Relaxed structures from a DFT study of interstitial V at the Lomer edge dislocation in Si (Fd-3m)

They can include metastable forms and reference structures, such as a clean host or a free molecule. Learned potentials proposed many of the starting structures, and made any amorphous part.

The defect in the dipole's cell (Si560V, charge +1, net moment 4 μB), relaxed in r2SCAN:
561
Lattice="19.118 -19.3038 -1.9265 19.1181 19.3038 1.9234 0 0 15.3992" pbc="T T T"
Si 19.2 -17.249 -0.001
Si 21.217 -15.868 -0.002
Si 17.394 -15.84 -0.001
Si 15.893 -11.681 -0.001
Si 19.627 -11.741 -0.001
Si 23.466 -11.739 -0.002
Si 12.126 -11.556 -0.001
Si 25.449 -10.38 -0.001
Si 10.194 -10.291 -0.001
Si 14.05 -10.293 -0.001
Si 17.783 -10.32 -0.001
Si 21.55 -10.349 -0.001
Si 8.274 -6.473 0
Si 12.115 -6.473 -0.001
Si 15.825 -6.311 -0.001
Si 19.528 -6.197 -0.001
Si 23.392 -6.175 -0.012
Si 27.359 -6.09 0.043
Si 31.287 -6.052 -0.007
Si 10.194 -5.239 -0.001
Si 6.491 -5.024 0
Si 13.898 -5.024 -0.001
Si 17.576 -4.815 -0.001
Si 21.391 -4.805 0
Si 25.269 -4.726 0.004
Si 33.344 -4.742 0.001
Si 29.349 -4.563 0.006
Si 9.002 -1.246 -0.001
Si 11.383 -1.247 0
Si 5.412 -0.767 0
Si 14.972 -0.765 -0.001
Si 1.543 -0.711 0
Si 18.839 -0.707 0.001
Si 35.91 -0.666 -0.001
Si 22.702 -0.642 0.017
Si 26.645 -0.53 0.009
Si 31.975 -0.528 0.011
Si 18.851 -18.593 1.924
Si 17.58 -14.485 1.924
Si 21.394 -14.498 1.923
Si 19.532 -13.107 1.924
Si 23.396 -13.139 1.924
Si 15.826 -12.993 1.924
Si 10.194 -9.012 1.924
Si 14.049 -9.01 1.924
Si 17.781 -8.985 1.924
Si 21.549 -8.955 1.921
Si 25.437 -8.945 1.923
Si 29.327 -8.938 1.924
Si 8.262 -7.747 1.925
Si 12.126 -7.747 1.924
Si 15.892 -7.623 1.924
Si 19.625 -7.562 1.924
Si 23.468 -7.567 1.924
Si 10.194 -3.994 1.924
Si 6.583 -3.724 1.924
Si 13.804 -3.723 1.924
Si 17.385 -3.46 1.924
Si 21.211 -3.435 1.924
Si 25.164 -3.321 1.927
Si 33.468 -3.342 1.924
Si 29.313 -3.089 1.924
Si 8.505 -2.479 1.924
Si 11.882 -2.479 1.924
Si 4.987 -2.1 1.925
Si 15.399 -2.098 1.923
Si 19.193 -2.052 1.924
Si 23.046 -2.013 1.926
Si 35.574 -2.02 1.923
Si 27.058 -1.882 1.924
Si 31.578 -1.889 1.926
Si 7.939 1.892 1.925
Si 12.447 1.893 1.925
Si 3.939 2.019 1.925
Si 16.447 2.022 1.925
Si 20.3 2.063 1.928
Si 24.098 2.108 1.928
Si 34.525 2.105 1.925
Si 27.621 2.48 1.922
Si 31.001 2.479 1.922
Si 10.193 3.107 1.925
Si 6.044 3.34 1.925
Si 14.341 3.341 1.925
Si 18.284 3.442 1.926
Si 22.111 3.467 1.925
Si 25.7 3.726 1.923
Si 32.924 3.724 1.922
Si 29.311 3.993 1.921
Si 8.258 7.475 1.925
Si 12.135 7.476 1.925
Si 16.039 7.568 1.925
Si 19.879 7.564 1.924
Si 23.613 7.625 1.923
Si 27.381 7.748 1.923
Si 10.196 8.915 1.926
Si 14.059 8.93 1.926
Si 17.956 8.956 1.925
Si 21.724 8.985 1.923
Si 25.457 9.011 1.923
Si 23.682 12.993 1.923
Si 16.116 13.132 1.925
Si 19.978 13.107 1.924
Si 18.116 14.497 1.924
Si 21.93 14.487 1.924
Si 27.376 -7.512 1.968
Si 19.199 -17.25 3.848
Si 21.217 -15.868 3.848
Si 17.392 -15.841 3.848
Si 15.893 -11.681 3.849
Si 19.628 -11.739 3.848
Si 23.466 -11.736 3.848
Si 12.125 -11.557 3.849
Si 10.194 -10.292 3.849
Si 14.049 -10.294 3.849
Si 17.782 -10.32 3.849
Si 21.552 -10.345 3.848
Si 8.273 -6.473 3.849
Si 12.114 -6.473 3.849
Si 15.824 -6.311 3.849
Si 19.527 -6.195 3.848
Si 23.393 -6.164 3.848
Si 31.279 -6.033 3.848
Si 10.194 -5.239 3.849
Si 6.491 -5.024 3.849
Si 13.897 -5.024 3.849
Si 17.575 -4.816 3.848
Si 21.391 -4.806 3.849
Si 25.283 -4.735 3.846
Si 33.341 -4.74 3.848
Si 29.318 -4.566 3.845
Si 9.003 -1.246 3.849
Si 11.384 -1.246 3.849
Si 5.411 -0.767 3.85
Si 14.974 -0.766 3.849
Si 1.541 -0.711 3.85
Si 18.845 -0.709 3.849
Si 35.906 -0.666 3.847
Si 31.965 -0.538 3.85
Si 7.546 0.542 3.849
Si 12.84 0.543 3.849
Si 3.605 0.666 3.85
Si 16.781 0.668 3.849
Si 20.652 0.715 3.849
Si 24.526 0.771 3.849
Si 34.101 0.769 3.847
Si 28.123 1.25 3.847
Si 30.504 1.247 3.848
Si 10.194 4.568 3.85
Si 6.169 4.737 3.85
Si 14.219 4.738 3.85
Si 21.926 4.821 3.85
Si 25.608 5.027 3.848
Si 33.016 5.024 3.847
Si 29.312 5.239 3.846
Si 19.974 6.198 3.849
Si 23.68 6.313 3.848
Si 27.392 6.474 3.847
Si 31.233 6.473 3.846
Si 17.958 10.346 3.849
Si 21.725 10.32 3.848
Si 25.457 10.294 3.848
Si 19.88 11.741 3.849
Si 23.614 11.681 3.848
Si 22.119 15.842 3.849
Si 18.295 15.867 3.849
Si 20.311 17.25 3.848
Si 25.448 -10.375 3.852
Si 27.351 -6.021 3.856
Si 22.717 -0.66 3.851
Si 26.662 -0.535 3.851
Si 18.109 4.811 3.85
Si 8.232 6.03 3.851
Si 12.156 6.031 3.851
Si 16.108 6.168 3.85
Si 14.063 10.366 3.85
Si 16.041 11.732 3.851
Si 12.137 11.817 3.854
Si 18.851 -18.593 5.773
Si 17.581 -14.484 5.772
Si 21.394 -14.498 5.772
Si 19.533 -13.106 5.772
Si 23.396 -13.139 5.772
Si 15.826 -12.993 5.774
Si 10.194 -9.012 5.774
Si 14.049 -9.01 5.773
Si 17.781 -8.984 5.773
Si 21.55 -8.954 5.772
Si 25.447 -8.932 5.772
Si 29.315 -8.925 5.772
Si 8.262 -7.747 5.774
Si 12.126 -7.747 5.774
Si 15.892 -7.623 5.773
Si 19.625 -7.562 5.773
Si 23.468 -7.568 5.772
Si 27.377 -7.484 5.772
Si 10.194 -3.994 5.774
Si 6.583 -3.724 5.774
Si 13.804 -3.723 5.774
Si 17.386 -3.46 5.773
Si 21.212 -3.434 5.773
Si 25.16 -3.333 5.772
Si 33.466 -3.341 5.772
Si 29.316 -3.1 5.772
Si 8.505 -2.479 5.774
Si 11.882 -2.479 5.774
Si 4.987 -2.1 5.775
Si 15.399 -2.098 5.773
Si 19.194 -2.052 5.773
Si 23.051 -2.016 5.773
Si 35.572 -2.02 5.772
Si 27.057 -1.89 5.772
Si 31.573 -1.891 5.772
Si 7.939 1.892 5.774
Si 12.448 1.893 5.774
Si 3.938 2.019 5.775
Si 16.449 2.021 5.774
Si 20.305 2.058 5.773
Si 24.102 2.104 5.773
Si 34.523 2.103 5.772
Si 27.623 2.482 5.772
Si 31.002 2.48 5.772
Si 10.193 3.107 5.774
Si 6.044 3.34 5.774
Si 14.342 3.34 5.774
Si 18.287 3.439 5.774
Si 22.114 3.464 5.773
Si 25.701 3.726 5.772
Si 32.924 3.724 5.772
Si 29.313 3.995 5.772
Si 8.258 7.48 5.774
Si 12.134 7.48 5.775
Si 16.038 7.57 5.775
Si 19.879 7.565 5.774
Si 23.613 7.625 5.773
Si 27.381 7.748 5.773
Si 10.196 8.921 5.779
Si 14.058 8.933 5.776
Si 17.955 8.957 5.774
Si 21.724 8.985 5.773
Si 25.457 9.01 5.773
Si 23.682 12.993 5.773
Si 16.114 13.136 5.774
Si 19.978 13.108 5.774
Si 18.115 14.497 5.774
Si 21.929 14.487 5.773
Si 19.2 -17.25 7.697
Si 21.217 -15.868 7.697
Si 17.394 -15.839 7.696
Si 15.893 -11.68 7.698
Si 19.628 -11.739 7.698
Si 23.466 -11.736 7.697
Si 12.126 -11.556 7.698
Si 25.448 -10.375 7.692
Si 10.194 -10.291 7.699
Si 14.05 -10.293 7.698
Si 17.783 -10.32 7.698
Si 21.552 -10.345 7.697
Si 8.273 -6.473 7.699
Si 12.114 -6.473 7.698
Si 15.824 -6.311 7.698
Si 19.527 -6.195 7.697
Si 23.393 -6.164 7.697
Si 27.351 -6.021 7.688
Si 31.279 -6.032 7.697
Si 10.194 -5.239 7.699
Si 6.491 -5.024 7.699
Si 13.897 -5.024 7.698
Si 17.575 -4.816 7.697
Si 21.391 -4.806 7.697
Si 25.283 -4.735 7.698
Si 33.341 -4.74 7.696
Si 29.318 -4.566 7.699
Si 9.003 -1.246 7.698
Si 11.384 -1.247 7.699
Si 5.411 -0.767 7.699
Si 14.974 -0.766 7.698
Si 1.541 -0.711 7.699
Si 18.845 -0.709 7.697
Si 22.717 -0.66 7.695
Si 35.906 -0.666 7.696
Si 26.662 -0.536 7.694
Si 31.965 -0.538 7.694
Si 7.546 0.542 7.699
Si 12.84 0.543 7.699
Si 3.605 0.666 7.699
Si 16.781 0.668 7.698
Si 20.651 0.715 7.697
Si 24.526 0.771 7.697
Si 34.101 0.769 7.696
Si 28.122 1.25 7.697
Si 30.504 1.247 7.697
Si 10.194 4.569 7.699
Si 6.169 4.738 7.699
Si 14.219 4.739 7.698
Si 18.11 4.81 7.697
Si 21.926 4.821 7.697
Si 25.608 5.027 7.697
Si 33.016 5.024 7.697
Si 29.312 5.239 7.698
Si 8.232 6.031 7.699
Si 12.156 6.032 7.699
Si 16.108 6.168 7.698
Si 19.974 6.198 7.698
Si 23.68 6.313 7.697
Si 27.392 6.474 7.698
Si 31.233 6.473 7.697
Si 17.957 10.347 7.699
Si 21.724 10.321 7.698
Si 25.457 10.294 7.698
Si 14.059 10.37 7.699
Si 16.039 11.734 7.699
Si 19.88 11.741 7.698
Si 23.614 11.681 7.698
Si 12.133 11.822 7.699
Si 22.119 15.842 7.698
Si 18.294 15.867 7.698
Si 20.31 17.25 7.698
Si 18.854 -18.592 9.622
Si 17.58 -14.485 9.622
Si 21.394 -14.498 9.622
Si 19.532 -13.107 9.622
Si 23.396 -13.139 9.621
Si 15.827 -12.992 9.623
Si 10.194 -9.012 9.624
Si 14.049 -9.01 9.623
Si 17.781 -8.985 9.623
Si 21.549 -8.955 9.623
Si 25.437 -8.945 9.622
Si 29.327 -8.938 9.621
Si 8.262 -7.747 9.624
Si 12.126 -7.747 9.623
Si 15.893 -7.623 9.623
Si 19.625 -7.562 9.621
Si 23.468 -7.567 9.62
Si 27.376 -7.512 9.577
Si 10.194 -3.994 9.624
Si 6.583 -3.724 9.624
Si 13.804 -3.723 9.623
Si 17.385 -3.46 9.622
Si 21.211 -3.435 9.621
Si 25.164 -3.321 9.617
Si 33.468 -3.342 9.62
Si 29.313 -3.089 9.621
Si 8.505 -2.479 9.623
Si 11.882 -2.479 9.624
Si 4.987 -2.1 9.624
Si 15.399 -2.098 9.623
Si 19.193 -2.052 9.622
Si 23.046 -2.013 9.619
Si 35.574 -2.02 9.621
Si 27.058 -1.882 9.62
Si 31.578 -1.889 9.619
Si 7.939 1.892 9.623
Si 12.447 1.893 9.623
Si 3.939 2.019 9.624
Si 16.447 2.022 9.622
Si 20.3 2.063 9.618
Si 24.098 2.108 9.618
Si 34.525 2.105 9.618
Si 27.621 2.48 9.622
Si 31.001 2.479 9.623
Si 10.193 3.107 9.623
Si 6.044 3.34 9.623
Si 14.341 3.341 9.623
Si 18.284 3.441 9.622
Si 22.111 3.467 9.621
Si 25.7 3.726 9.622
Si 32.924 3.724 9.622
Si 29.311 3.993 9.623
Si 8.258 7.479 9.623
Si 12.134 7.48 9.623
Si 16.038 7.569 9.623
Si 19.879 7.564 9.623
Si 23.613 7.625 9.622
Si 27.381 7.748 9.622
Si 10.196 8.921 9.618
Si 14.058 8.933 9.622
Si 17.955 8.956 9.623
Si 21.724 8.985 9.622
Si 25.457 9.011 9.622
Si 23.682 12.993 9.622
Si 16.114 13.136 9.623
Si 19.978 13.108 9.623
Si 18.115 14.497 9.623
Si 21.929 14.487 9.623
Si 19.2 -17.25 11.548
Si 21.217 -15.868 11.547
Si 17.394 -15.839 11.547
Si 15.893 -11.68 11.548
Si 19.627 -11.741 11.547
Si 23.466 -11.739 11.546
Si 12.126 -11.556 11.548
Si 25.449 -10.381 11.545
Si 10.194 -10.291 11.549
Si 14.05 -10.293 11.548
Si 17.783 -10.32 11.548
Si 21.55 -10.349 11.546
Si 8.274 -6.473 11.549
Si 12.115 -6.473 11.548
Si 15.825 -6.311 11.548
Si 19.528 -6.197 11.547
Si 27.359 -6.09 11.502
Si 10.194 -5.239 11.548
Si 6.491 -5.024 11.549
Si 13.898 -5.024 11.548
Si 17.576 -4.815 11.547
Si 21.392 -4.805 11.546
Si 25.269 -4.726 11.541
Si 33.344 -4.742 11.544
Si 29.349 -4.563 11.538
Si 9.002 -1.247 11.548
Si 11.383 -1.247 11.549
Si 5.412 -0.768 11.549
Si 14.972 -0.765 11.547
Si 1.543 -0.711 11.549
Si 18.839 -0.707 11.545
Si 35.91 -0.666 11.545
Si 22.702 -0.642 11.529
Si 26.645 -0.531 11.536
Si 31.975 -0.527 11.532
Si 7.546 0.543 11.549
Si 12.838 0.544 11.548
Si 3.606 0.667 11.549
Si 16.777 0.67 11.547
Si 20.639 0.723 11.544
Si 24.517 0.78 11.544
Si 34.11 0.775 11.544
Si 28.119 1.247 11.549
Si 30.501 1.247 11.549
Si 10.194 4.568 11.548
Si 6.169 4.737 11.548
Si 14.219 4.738 11.548
Si 18.11 4.81 11.547
Si 21.926 4.821 11.547
Si 25.608 5.027 11.547
Si 33.016 5.025 11.547
Si 29.312 5.24 11.547
Si 8.232 6.03 11.547
Si 12.156 6.031 11.547
Si 16.108 6.168 11.547
Si 19.974 6.198 11.548
Si 23.679 6.313 11.547
Si 27.392 6.474 11.547
Si 31.233 6.474 11.547
Si 17.958 10.346 11.548
Si 21.725 10.32 11.547
Si 25.457 10.294 11.547
Si 14.063 10.365 11.547
Si 16.041 11.732 11.547
Si 19.88 11.741 11.548
Si 23.614 11.681 11.547
Si 12.137 11.817 11.543
Si 22.119 15.842 11.548
Si 18.295 15.867 11.548
Si 20.311 17.25 11.548
Si 23.392 -6.175 11.556
Si 31.287 -6.052 11.552
Si 18.854 -18.592 13.473
Si 17.58 -14.485 13.473
Si 21.394 -14.499 13.472
Si 19.532 -13.108 13.472
Si 23.396 -13.14 13.472
Si 15.827 -12.992 13.473
Si 10.194 -9.011 13.473
Si 14.049 -9.01 13.473
Si 17.781 -8.985 13.473
Si 21.545 -8.961 13.472
Si 25.441 -8.949 13.472
Si 29.328 -8.944 13.472
Si 8.262 -7.747 13.474
Si 12.126 -7.747 13.473
Si 15.893 -7.623 13.473
Si 19.625 -7.563 13.472
Si 23.468 -7.582 13.472
Si 27.382 -7.518 13.472
V 27.3 -4.473 13.473
Si 10.193 -3.994 13.474
Si 6.584 -3.724 13.474
Si 13.801 -3.724 13.473
Si 17.376 -3.461 13.472
Si 21.182 -3.443 13.472
Si 33.497 -3.353 13.472
Si 25.04 -3.278 13.472
Si 29.416 -3.04 13.472
Si 8.505 -2.479 13.473
Si 11.88 -2.479 13.474
Si 4.989 -2.1 13.474
Si 15.393 -2.097 13.473
Si 19.177 -2.047 13.473
Si 22.969 -1.974 13.473
Si 35.589 -2.018 13.472
Si 27.02 -1.851 13.472
Si 31.647 -1.868 13.471
Si 7.939 1.892 13.473
Si 12.447 1.893 13.473
Si 3.939 2.019 13.474
Si 16.447 2.022 13.473
Si 20.301 2.063 13.473
Si 24.099 2.109 13.473
Si 34.524 2.106 13.471
Si 27.621 2.483 13.471
Si 31.001 2.481 13.472
Si 10.193 3.107 13.473
Si 6.044 3.34 13.473
Si 14.341 3.341 13.473
Si 18.284 3.442 13.473
Si 22.112 3.467 13.473
Si 25.7 3.727 13.472
Si 32.924 3.725 13.472
Si 29.312 3.995 13.472
Si 8.258 7.475 13.473
Si 12.135 7.476 13.473
Si 16.039 7.568 13.473
Si 19.879 7.564 13.473
Si 23.613 7.625 13.472
Si 27.381 7.748 13.472
Si 10.196 8.915 13.471
Si 14.059 8.93 13.472
Si 17.956 8.956 13.473
Si 21.724 8.986 13.473
Si 25.457 9.011 13.472
Si 23.682 12.993 13.472
Si 16.116 13.132 13.472
Si 19.978 13.107 13.473
Si 18.115 14.497 13.473
Si 21.93 14.487 13.473
Si 7.546 0.543 15.399
Si 12.838 0.544 15.399
Si 3.606 0.667 15.399
Si 16.777 0.67 15.399
Si 20.638 0.724 15.401
Si 24.517 0.78 15.4
Si 34.11 0.775 15.398
Si 28.119 1.248 15.394
Si 30.502 1.247 15.395
Si 10.195 4.567 15.399
Si 6.169 4.737 15.398
Si 14.219 4.738 15.399
Si 18.11 4.81 15.399
Si 21.926 4.821 15.399
Si 25.608 5.027 15.397
Si 33.016 5.025 15.397
Si 29.312 5.24 15.397
Si 8.232 6.029 15.398
Si 12.156 6.03 15.398
Si 16.108 6.167 15.399
Si 19.974 6.198 15.398
Si 23.679 6.313 15.397
Si 27.392 6.474 15.397
Si 31.233 6.474 15.397
Si 17.959 10.346 15.398
Si 21.725 10.32 15.398
Si 25.457 10.294 15.397
Si 14.067 10.361 15.398
Si 16.041 11.732 15.399
Si 19.88 11.741 15.398
Si 23.614 11.681 15.397
Si 12.138 11.806 15.399
Si 22.122 15.842 15.398
Si 18.304 15.865 15.398
Si 20.316 17.25 15.398
